DFT results

Within r2SCAN with independent particles and G0W0's gap, at long wavelengths, Cd3SrO4 (Cmmm, No. 65) (gap: G0W0, wavelength: 589, thickness: 500) is found to have a static refractive index in the independent-particle approximation of 2.165 and a static birefringence Δn (IPA) of 0.014.
W2V3Mn3Li4O16 (Cm, No. 8) (gap: own, wavelength: 589, thickness: 500) was studied in r2SCAN+U with independent particles and r2SCAN+U's gap, at long wavelengths, where its static refractive index in the independent-particle approximation equals 2.46 and its static birefringence Δn (IPA) equals 0.232.
Within r2SCAN with independent particles and HSEsol's gap, at long wavelengths, GaCuTeS (Cc, No. 9) (gap: own, wavelength: 1000, thickness: 500) is found to have a static refractive index in the independent-particle approximation of 2.913 and a static birefringence Δn (IPA) of 0.006.
Ag2SnSeS2 (Cc) (gap: HSE06, wavelength: 589, thickness: 500) was studied in r2SCAN with independent particles and HSE06's gap, at long wavelengths, where its static refractive index in the independent-particle approximation equals 2.81 and its static birefringence Δn (IPA) equals 0.159.
Within r2SCAN with independent particles and HSE06's gap, at long wavelengths, ordered GaSb0.5P0.5 (P-4m2, No. 115) (gap: HSE06, wavelength: 589, thickness: 500) is found to have a static refractive index in the independent-particle approximation of 3.363 and a static birefringence Δn (IPA) of 0.060.
Ba2YInTe5 (Cmc21) (gap: HSE06, wavelength: 750, thickness: 500) was studied in r2SCAN with independent particles and HSE06's gap, at long wavelengths, where its static refractive index in the independent-particle approximation equals 2.70 and its static birefringence Δn (IPA) equals 0.120.
CrVO4-type VFeO4 (gap: HSE06, wavelength: 193, thickness: 500) was studied in r2SCAN+U with independent particles and HSE06's gap, at long wavelengths, where its static refractive index in the independent-particle approximation equals 2.22 and its static birefringence Δn (IPA) equals 0.078.
Ruddlesden-Popper SnBa2O4 (I4/mmm, No. 139) (gap: HSE06, wavelength: 470, thickness: 500) was studied in r2SCAN with independent particles and HSE06's gap, at long wavelengths, where its static refractive index in the independent-particle approximation equals 1.941 and its static birefringence Δn (IPA) equals 0.035.
When GaLiO2 (Pna21) is measured, the refractive index is 1.7477 (single crystal, at 500 nm, least principal value). beta-GaLiO2 (gap: G0W0, wavelength: 589, thickness: 500) was studied in r2SCAN with independent particles and G0W0's gap, at long wavelengths, where its static refractive index in the independent-particle approximation equals 1.67 and its static birefringence Δn (IPA) equals 0.010.
In the lab, La2SiO5 (P21/c) shows a refractive index of 1.855 (at 589 nm, middle principal value). La2SiO5 (P21/c) (gap: own, wavelength: 589, thickness: 500) was studied in r2SCAN with independent particles and r2SCAN0's gap, at long wavelengths, where its static refractive index in the independent-particle approximation equals 1.802 and its static birefringence Δn (IPA) equals 0.026.